DFT results

Q: What does r²SCAN give for TiW6 (R-3m, no. 166)?
A: The bulk resistivity at room temperature is 6 μΩ cm.

Task: estimate the HSE06 result for Ba2Cu3S5 (Cmmm, no. 65).
Answer: mean density of states in a window of roughly ±0.2 eV centred on EF 0.233 states/eV per atom

Q: What does HSE06 give for InGa2AlP4 (P-42m, no. 111)?
A: The calculated band gap is 2.2 eV.

Q: What does HSEsol give for Ir2PtNiAl2 (P4mm) (remark: without LO-TO splitting)?
A: The highest optical phonon frequency at Γ is 416 1/cm.

Task: estimate the PET-OMat-S (machine-learned potential) result for InB3N3P (R3m, no. 160).
Answer: volume 10 Å3/atom

Task: estimate the r²SCAN result for WNi2 (Immm).
Answer: formation energy from the elements 0.0 eV/atom

Q: What does vdW-DF-cx give for CaIrO3-type magnesium metagermanate ((010) in-plane biaxial strain of +2%)?
A: The energy difference ΔE with respect to the unstrained lattice is 9.249 meV per atom and the avg. in-plane stress (+ = tension) is 8.090 GPa.

Q: What does HSE06 give for Al3PAs2 (P3m1)?
A: The calculated band gap is 2.1 eV.